Crystal & System & Theory & Remark & Result \\
\hline
non-crystalline Ga$_2$O$_3$ & Ga atom (with a share of the trapped electrons; neighbours O at 1.96, 1.98, 2.01 and 2.16 Å; nearest metal Ga at 2.49 Å; 2.76 Å from the defect) at interstitial H (charge -1; as a hydroxyl; nearest metals Ga at 2.6 Å, Ga at 2.6 Å, Ga at 2.8 Å, Ga at 2.8 Å and Ga at 2.9 Å) & HSE06 on r²SCAN geometries & such values missed their lab check; a learned potential made the glass; metals trap two of the electrons, and in HSE06 such forms are almost never as stable as charge +1 & quadrupole coupling C_Q of ⁷¹Ga -12.8 MHz; field-gradient asymmetry η 0.41 \\
a-InGaZnO (In:Ga:Zn = 1:3:2) & Ga atom (bonded to 4 O; 2.69 Å from the defect) at interstitial H (charge -1; as H on metal; nearest metals Zn at 1.8 Å, In at 1.9 Å, Ga at 2.7 Å, In at 3.2 Å and Ga at 3.2 Å) & HSE06 on r²SCAN geometries & such values missed their lab check; a learned potential made the glass; usually not the lowest form at this charge; the sign means little, as η is near 1 & quadrupole coupling C_Q of ⁷¹Ga -14.3 MHz \\
low-density a-InGaZnO$_4$ model with ρ = 5.24 g·cm⁻³ & Ga atom (bonded to 4 O; 2.55 Å from the defect) at interstitial H (charge -1; as H on metal; nearest metals Ga at 1.6 Å, Ga at 1.8 Å, Ga at 2.6 Å, Zn at 2.7 Å and Zn at 3.4 Å) & HSE06 on r²SCAN geometries & such values missed their lab check; a learned potential made the glass; usually not the lowest form at this charge; the sign means little, as η is near 1 & quadrupole coupling C_Q of ⁷¹Ga 6.6 MHz \\
a-InGaZnO (In:Ga:Zn = 1:3:6) & Ga atom (bonded to 4 O; 3.27 Å from the defect) at interstitial H (charge -1; as H on metal; nearest metals Ga at 1.6 Å, Zn at 2.1 Å, In at 2.7 Å, Zn at 3.2 Å and Ga at 3.3 Å) & LAK on r²SCAN geometries & such values missed their lab check; a learned potential made the glass; usually not the lowest form at this charge; includes a lasting rearrangement of the glass & quadrupole coupling C_Q of ⁷¹Ga -17.4 MHz \\
a-InGaZnO (In:Ga:Zn = 1:2:1) & Ga atom (bonded to 5 O; 3.45 Å from the defect) at interstitial H (charge +1; as a hydroxyl; nearest metals In at 2.5 Å, Ga at 2.5 Å, In at 2.6 Å, Ga at 3.0 Å and Ga at 3.0 Å) & r²SCAN & such values missed their lab check; a learned potential made the glass; includes a lasting rearrangement of the glass & quadrupole coupling C_Q of ⁷¹Ga -16.8 MHz; field-gradient asymmetry η 0.44 \\
a-InGaZnO (In:Ga:Zn = 1:4:1) & Ga atom (bonded to 4 O; to 5 O without the defect; 3.57 Å from the defect) at an O vacancy (charge +2; the missing O was bonded to 1 In and 2 Ga; nearest metals Ga at 1.7 Å, Ga at 2.1 Å, In at 2.8 Å, Zn at 3.0 Å and Ga at 3.4 Å) & r²SCAN & such values missed their lab check; a learned potential made the glass & quadrupole coupling C_Q of ⁷¹Ga 21.4 MHz; field-gradient asymmetry η 0.80 \\
amorphous In-Ga oxide (In:Ga = 2:1) & Ga atom (bonded to 5 O; to 4 O without the defect; 2.37 Å from the defect) at interstitial H (charge +1; as a hydroxyl; nearest metals Ga at 2.4 Å, In at 2.4 Å, Ga at 2.6 Å, Ga at 2.6 Å and In at 2.8 Å) & HSE06 on r²SCAN geometries & such values missed their lab check; a learned potential made the glass; includes a lasting rearrangement of the glass & quadrupole coupling C_Q of ⁷¹Ga -28.2 MHz \\
a-InGaZnO (In:Ga:Zn = 2:3:1) & Ga atom (bonded to 4 O; 3.88 Å from the defect) at an O vacancy (charge 0; the missing O was bonded to 2 In and 1 Ga; nearest metals In at 2.2 Å, In at 2.3 Å, Ga at 2.9 Å, In at 3.0 Å and Zn at 3.4 Å) & HSE06 on r²SCAN geometries & such values missed their lab check; a learned potential made the glass; it may ionize in a larger cell & quadrupole coupling C_Q of ⁷¹Ga -7.6 MHz \\
amorphous Ga-Zn oxide (Ga:Zn = 5:1) & Ga atom (bonded to 5 O; 3.11 Å from the defect) at interstitial H (charge -1; as a hydroxyl; nearest metals Ga at 2.3 Å, Zn at 2.8 Å, Ga at 3.0 Å, Ga at 3.1 Å and Ga at 3.1 Å) & LAK on r²SCAN geometries & such values missed their lab check; a learned potential made the glass; metals trap two of the electrons, and in HSE06 such forms are almost never as stable as charge +1; the sign means little, as η is near 1 & quadrupole coupling C_Q of ⁷¹Ga 13.8 MHz \\
amorphous In-Ga-O with In:Ga = 1:5 & Ga atom (bonded to 5 O at 1.85 to 2.07 Å) (the lower in coupling of 2 such), defect-free, quenched sample 1 & HSE06 on r²SCAN geometries & such values missed their lab check; a learned potential made the glass & quadrupole coupling C_Q of ⁷¹Ga -22.8 MHz \\